DFT results

crystal  symmetry  functional  shear modulus [GPa]  Young's modulus [GPa]
CaCrO3  Pnma  DFT-r2SCAN  109  276